Calculated properties

In8As7Sb (I-42m), Sn replacing In (SnIn) (next to 3 As and 1 Sb), sublattice concentration 1/16 by optB86b-vdW → calculated gap between filled and empty levels 0.000 eV
In8PAs3Sb4 (Pmm2), Cd replacing In (CdIn) (site 5 of 8), 6.25% Cd-doped by DFT (LDA) → calculated gap between filled and empty levels 0.000 eV
2H-AlCuO2 (P63/mmc), Fe replacing Al (FeAl), sublattice concentration 1/8 by DD-RSH-CAM → calculated gap between filled and empty levels 4.240 eV, net spin moment of the cell 4.998 μB, largest spin moment on one atom 4.402 μB
HfSe3 (P21/m), Pb replacing Se (PbSe) (site 2 of 3), sublattice concentration 1/24 by rev-vdW-DF2 → calculated gap between filled and empty levels 0.000 eV
CuYMgP2 (P3m1), Ag replacing Mg (AgMg), sublattice concentration 1/9 by TM → calculated gap between filled and empty levels 0.000 eV
In8P5As3 (P3m1), neutral vacancy on the In sublattice (VIn) (site 2 of 8), 48-atom supercell by PBEsol0 (remark: doubtful: the moment doesn't fit the electron count, so bands are partly filled on this k-mesh) → calculated gap between filled and empty levels 0.000 eV, net spin moment of the cell 2 μB, largest spin moment on one atom 0.344 μB
stannite HgCu2SiTe4 (I-42m), Ir replacing Cu (IrCu), sublattice concentration 1/8 by AM05 (remark: doubtful: the moment doesn't fit the electron count, so bands are partly filled on this k-mesh) → calculated gap between filled and empty levels 0.000 eV
SnPt3S3Se5 (Pm), neutral Pt vacancy (next to 1 S and 5 Se), 24-atom cell by r2SCAN+D3(BJ) → calculated gap between filled and empty levels 0.000 eV